* SnGe₄Si in Cm, no. 8, (010) face, 6.1 Å film, hydrogen-capped: PBEsol CBM depth below vacuum 3.4 eV